DFT results

[PBE0-D3(BJ)] gaseous SbBr3: dipole moment = 2.07 D, HOMO energy, E_HOMO = -8.09 eV, computed HOMO–LUMO gap = 5.92 eV, ZPE = 6.1 kJ/mol, standard molar entropy S°_m(298 K) = 368 J/(mol K), harmonic wavenumber of the strongest infrared band = 251 cm^-1
[PBE0-D3(BJ)] gaseous Se(tBu)Cl: dipole moment = 2.73 D, HOMO energy, E_HOMO = -6.40 eV, computed HOMO–LUMO gap = 4.64 eV, ZPE = 322.7 kJ/mol, standard molar entropy S°_m(298 K) = 379 J/(mol K), harmonic wavenumber of the strongest infrared band = 3040 cm^-1
[scalar-relativistic r2SCAN] isolated Ti⁰–Te⁰ atom pair, μ < 0 if Te is δ−, lowest-energy electronic solution found: electric dipole moment μ(r = 0.25 Å) = -1.39 D, electric dipole moment μ(r = 0.3 Å) = 0.82 D, electric dipole moment μ(r = 0.35 Å) = 1.85 D, electric dipole moment μ(r = 0.4 Å) = 0.13 D, electric dipole moment μ(r = 0.45 Å) = -0.28 D, electric dipole moment μ(r = 0.5 Å) = -5.52 D
[rev-vdW-DF2] gaseous Ru(C5H5)(CO)2Cl, from the crystal with space group P21/c, 4 formula units per primitive cell: dipole moment = 6.04 D, lowest harmonic vibrational frequency = 35 cm^-1, ⟨Ru–Cl⟩ = 2.387 Å, ⟨Ru–C⟩ = 2.147 Å
[scalar-relativistic r2SCAN] an isolated pair of neutral I and Re atoms, lowest electronic state found, positive if the Re end is positive: electric dipole moment μ(r = 0.9 Å) = -4.19 D, electric dipole moment μ(r = 1 Å) = -3.20 D, electric dipole moment μ(r = 1.1 Å) = -2.14 D, electric dipole moment μ(r = 1.2 Å) = -1.50 D, electric dipole moment μ(r = 1.3 Å) = -1.58 D, electric dipole moment μ(r = 1.4 Å) = -0.76 D
[scalar-relativistic r2SCAN] isolated N⁰–Zn⁰ atom pair, μ < 0 if Zn is δ−, lowest-energy electronic solution found: electric dipole moment μ(r = 1.5 Å) = 3.53 D, electric dipole moment μ(r = 1.6 Å) = 3.72 D, electric dipole moment μ(r = 1.8 Å) = 1.06 D, electric dipole moment μ(r = 2 Å) = 1.16 D
[ωB97M-V without VV10//ωB97X-D3(BJ)] gaseous MoCpF2, name: (cyclopentadienyl)difluoromolybdenum (remark: a ground state's spin is unsure): dipole moment = 5.81 D
[PBE0-D3(BJ)] gaseous CuMe: dipole moment = 1.86 D, HOMO energy, E_HOMO = -6.29 eV, computed HOMO–LUMO gap = 4.52 eV, ZPE = 91.1 kJ/mol, standard molar entropy S°_m(298 K) = 245 J/(mol K), harmonic wavenumber of the strongest infrared band = 673 cm^-1
[PBE0-D3(BJ)] gaseous MnBr2: dipole moment = 0.00 D, HOMO energy, E_HOMO = -8.10 eV, computed HOMO–LUMO gap = 5.17 eV, ZPE = 4.3 kJ/mol, standard molar entropy S°_m(298 K) = 312 J/(mol K), harmonic wavenumber of the strongest infrared band = 393 cm^-1
[PBE0-D3(BJ)] gaseous SnI (remark: spin-orbit coupling is treated only roughly): dipole moment = 2.17 D, HOMO energy, E_HOMO = -5.00 eV, computed HOMO–LUMO gap = 1.76 eV, ZPE = 1.2 kJ/mol, standard molar entropy S°_m(298 K) = 272 J/(mol K), harmonic wavenumber of the strongest infrared band = 196 cm^-1
[ωB97M-V without VV10//ωB97X-D3(BJ)] gaseous Ru(CO)3(NCMe), name: (acetonitrile)tricarbonylruthenium: dipole moment = 8.50 D
[PBE0-D3(BJ)] gaseous CH3CH2CH2CH2CH3: electric dipole moment = 0.09 D, HOMO eigenvalue = -8.89 eV, computed HOMO-LUMO gap = 8.78 eV, zero-point energy = 421.5 kJ/mol, S° at 298 K = 331 J/(mol K)
[scalar-relativistic r2SCAN] isolated W⁰–Ir⁰ atom pair, μ < 0 if Ir is δ−, lowest-energy electronic solution found: electric dipole moment μ(r = 1 Å) = -1.70 D, electric dipole moment μ(r = 1.1 Å) = -2.35 D, electric dipole moment μ(r = 1.2 Å) = -1.30 D, electric dipole moment μ(r = 1.3 Å) = -0.82 D, electric dipole moment μ(r = 1.4 Å) = -0.78 D, electric dipole moment μ(r = 1.5 Å) = -0.82 D
[PBE0-D3(BJ)] gaseous Ti(CH3CH(CH3)O)4: electric dipole moment = 1.73 D, HOMO eigenvalue = -7.35 eV, computed HOMO-LUMO gap = 6.82 eV, zero-point energy = 1031.5 kJ/mol, S° at 298 K = 691 J/(mol K)
[PBE0-D3(BJ)] gaseous BiMe2(NHtBu): dipole moment = 0.88 D, HOMO energy, E_HOMO = -6.19 eV, computed HOMO–LUMO gap = 5.90 eV, ZPE = 548.6 kJ/mol, standard molar entropy S°_m(298 K) = 480 J/(mol K), harmonic wavenumber of the strongest infrared band = 3114 cm^-1
[scalar-relativistic r2SCAN] isolated Pd⁰–Tl⁰ atom pair, μ < 0 if Tl is δ−, lowest-energy electronic solution found: electric dipole moment μ(r = 0.4 Å) = 0.10 D, electric dipole moment μ(r = 0.45 Å) = -2.76 D, electric dipole moment μ(r = 0.5 Å) = -0.94 D, electric dipole moment μ(r = 0.6 Å) = 2.23 D, electric dipole moment μ(r = 0.7 Å) = 1.97 D, electric dipole moment μ(r = 0.8 Å) = 1.56 D
[scalar-relativistic r2SCAN] an isolated pair of neutral Ne and Cr atoms, lowest electronic state found, positive if the Cr end is positive: electric dipole moment μ(r = 0.4 Å) = 2.02 D, electric dipole moment μ(r = 0.45 Å) = 1.97 D, electric dipole moment μ(r = 0.5 Å) = 1.78 D, electric dipole moment μ(r = 0.6 Å) = 0.95 D, electric dipole moment μ(r = 0.7 Å) = -0.30 D, electric dipole moment μ(r = 0.8 Å) = -1.64 D
[ωB97M-V without VV10//ωB97X-D3(BJ)] gaseous Co(allyl), name: (allyl)cobalt: dipole moment = 2.71 D
[PBE0-D3(BJ)] gaseous SiH3(CH2SiMe3): dipole moment = 1.04 D, HOMO energy, E_HOMO = -8.17 eV, computed HOMO–LUMO gap = 7.87 eV, ZPE = 426.8 kJ/mol, standard molar entropy S°_m(298 K) = 427 J/(mol K), harmonic wavenumber of the strongest infrared band = 2206 cm^-1
[ωB97M-V without VV10//ωB97X-D3(BJ)] gaseous GaMe3(PMe3), name: trimethyl(trimethylphosphine)gallium: dipole moment = 5.06 D
[ωB97M-V without VV10//ωB97X-D3(BJ)] gaseous WO2(NEtMe)2, name: bis(ethylmethylamido)dioxotungsten: dipole moment = 5.05 D
[scalar-relativistic r2SCAN] isolated In⁰–Xe⁰ atom pair, μ < 0 if Xe is δ−, lowest-energy electronic solution found: electric dipole moment μ(r = 0.8 Å) = -2.56 D, electric dipole moment μ(r = 0.9 Å) = 1.20 D, electric dipole moment μ(r = 1 Å) = 2.25 D, electric dipole moment μ(r = 1.1 Å) = 3.25 D, electric dipole moment μ(r = 1.2 Å) = 3.84 D, electric dipole moment μ(r = 1.3 Å) = 4.21 D
[PBE0-D3(BJ)] gaseous GeF4(thf), thf: tetrahydrofuran: dipole moment = 6.74 D, HOMO energy, E_HOMO = -8.98 eV, computed HOMO–LUMO gap = 8.06 eV, ZPE = 340.4 kJ/mol, standard molar entropy S°_m(298 K) = 447 J/(mol K), harmonic wavenumber of the strongest infrared band = 718 cm^-1
[rev-vdW-DF2] gaseous Ni(C12H28NP2Te)2 (C12H28NP2Te has SMILES CC(C)P(N=P([Te-])(C(C)C)C(C)C)C(C)C), from the crystal with space group P-1, 1 formula unit per primitive cell: dipole moment = 0.00 D, lowest harmonic vibrational frequency = 13 cm^-1, ⟨Ni–Te⟩ = 2.481 Å, ⟨Ni–P⟩ = 2.247 Å